First-principles data

1. Cu/Cu(111), single adatom at a B-type step with alternating Cu and Si edge atoms: DFT (PBEsol) (remark: the same calculation in r2SCAN+rVV10 missed its lab check on metal adatoms; the added element's arrangement is assumed) energy change on adsorbing a free atom at the step's foot (negative if bound) -3.765 eV
2. single ruthenium adatom at the B-type step edge, with its triangular microfacet, on rhodium (111): DFT (PBEsol) (remark: the same calculation in r2SCAN+rVV10 missed its lab check on metal adatoms; the adatom is metastable, as it's lower once it enters or rearranges the surface; functionals disagree on its spin) energy change on adsorbing a free atom at the step's foot (negative if bound) -6.439 eV
3. a single Ru adatom at a B step (with a triangular microfacet), with Cu in every third site of its edge, of Ru(0001): r²SCAN+rVV10 (remark: this method missed its lab check on metal adatoms; the program warned about an electronic state; functionals disagree on its spin; the slab's magnetism may be an artefact; the added element's arrangement is assumed) energy change on adsorbing a free atom at the step's foot (negative if bound) -5.809 eV
4. Ir/Ir(111), single adatom at a B-type step with alternating Ir and Sn edge atoms: RPBE (remark: the same calculation in r2SCAN+rVV10 missed its lab check on metal adatoms; the adatom is metastable, as it's lower once it enters or rearranges the surface; the added element's arrangement is assumed) energy change on adsorbing a free atom at the step's foot (negative if bound) -5.489 eV
5. homoepitaxial Mo adatom at a close-packed step of Mo(110), Mg solute atoms sitting in every other site of the step edge: r²SCAN+rVV10 (remark: this method missed its lab check on metal adatoms; the adatom is metastable, as it's lower once it enters or rearranges the surface; the slab's magnetism may be an artefact; the added element's arrangement is assumed) energy change on adsorbing a free atom at the step's foot (negative if bound) -5.475 eV